Formula & Theory & Calculated min. direct gap [eV] & observed \\
\hline
beta-beryllium oxide & PBEsol & 7.104 & BeO (P63mc): band gap 10.6 eV \\